[r2SCAN] Cr3W2 (space group C2/m): bulk modulus K = 286 GPa
[r2SCAN] Cs2InBr5 (space group P4/mmm, No. 123) (remark: doubtful): directionally averaged hole effective mass (harmonic mean) = 1.278 m0